Simulation summary

## hcp Ir, under 15 GPa pressure
GGA-PBEsol results
mean density of states in a window of roughly ±0.2 eV centred on EF: 1.073 states/eV per atom

## SiGe (space group P3m1, #156), uniaxial strain ε = -1% along [1-100]
WC results
calculated energy band gap: 0.31 eV
lab value: Si0.5Ge0.5 (alloy, amorphous): optical gap = 1.43 eV (film, hydrogenated a-Si,Ge:H, about 50 at.% Ge, magnetron sputtered, Tauc plot)

## GeSb2S2Te2 (space group R3m, #160), (0001) in-plane biaxial strain of +1%
LDA results
calculated energy band gap: 0.41 eV

## AlB2-type ZrB2 (space group P6/mmm), -3.6% biaxial strain in the (0001) plane
GGA-PBE results
relative change in the (0001) interplanar spacing: 2.114 %